Simulation summary

monoclinic HfO2 (P21/c), P on Hf's site, charge 0, spin 1/2, about C1 symmetry, nucleus: Hf with 7 O at 2.03 to 2.23 Å, 3.44 Å from the atom with the most spin | PBEsol on HSE06 geometries (remark: this charge is never the stable one; the isotropic part lacks core polarization) | isotropic hyperfine coupling constant of ¹⁷⁷Hf: 14.6 MHz | ¹⁷⁷Hf anisotropic hyperfine parameter b (A∥ = a + 2b): 1.70 MHz
monoclinic hafnium zirconate (HfZrO$_{4}$) (Pc), La$_\text{Hf}$ center, polar orthorhombic phase, Hf and Zr in alternate (001) planes, charge +1, spin 1, about C1 symmetry, nucleus: Hf with 7 O at 2.02 to 2.25 Å, 7.2 Å from the atom with the most spin | HSE06 (remark: a lower, rearranged state exists; the defect's images may have set the spin's place; the isotropic part lacks core polarization) | isotropic hyperfine coupling constant of ¹⁷⁷Hf: -12.6 MHz | ¹⁷⁷Hf anisotropic hyperfine parameter b (A∥ = a + 2b): -0.45 MHz
zircon-type hafnium(IV) silicate, (Vac$_\text{O}$ + N$_\text{O}$) complex, charge +2, spin 1/2, about Cs symmetry, nucleus: Hf with 6 O at 2.04 to 2.32 Å and 1 N at 2.20 Å, 2.2 Å from the atom with the most spin | DD-PBE0 on HSE06 geometries (remark: the isotropic part lacks core polarization) | isotropic hyperfine coupling constant of ¹⁷⁷Hf: -24.8 MHz | ¹⁷⁷Hf anisotropic hyperfine parameter b (A∥ = a + 2b): -1.35 MHz